DFT results

ωB97X-D3(BJ) run on intermediate minimum on the potential energy surface for the gas-phase ligand exchange VOCl3 + AlH(CH3)2 → VH(O)Cl2 + Al(CH3)2Cl, singlet state, off-pathway, with both old and new bonds present finished: V-Cl distance (bond that the reaction breaks) = 2.39 Å, V-Cl Mayer bond order (bond that the reaction breaks) = 0.63, Al-H distance (bond that the reaction breaks) = 1.75 Å, Al-H Mayer bond order (bond that the reaction breaks) = 0.32, V-H distance (bond that the reaction forms) = 1.69 Å, V-H Mayer bond order (bond that the reaction forms) = 0.62
ωB97X-D3(BJ) run on the gas-phase ligand exchange VOCl3 + SiH2I2 → VOCl2I + SiH2ClI finished: V-Cl distance (reacting bond in the first reactant) = 2.12 Å, V-Cl Mayer bond order (reacting bond in the first reactant) = 1.12, Hirshfeld charge on the V in the first reactant = 0.45 e, Si-I distance (reacting bond in the second reactant) = 2.41 Å, Si-I Mayer bond order (reacting bond in the second reactant) = 1.18, Hirshfeld charge on the Si in the second reactant = 0.24 e
ωB97X-D3(BJ) run on the product complex of the gas-phase abstraction VCl4 + SiCl3 → VCl3 + SiCl4, triplet finished: V-Cl distance (bond that the reaction breaks) = 2.46 Å, V-Cl Mayer bond order (bond that the reaction breaks) = 0.42, Si-Cl distance (bond that the reaction forms) = 2.09 Å, Si-Cl Mayer bond order (bond that the reaction forms) = 0.99
ωB97X-D3(BJ) run on reaction of VOCl3 with N2H4 to form VO(NH2NH)Cl2 and HCl in the gas phase finished: V-Cl distance (reacting bond in the first reactant) = 2.12 Å, V-Cl Mayer bond order (reacting bond in the first reactant) = 1.12, Hirshfeld charge on the V in the first reactant = 0.45 e, H-N distance (reacting bond in the second reactant) = 1.02 Å, H-N Mayer bond order (reacting bond in the second reactant) = 0.99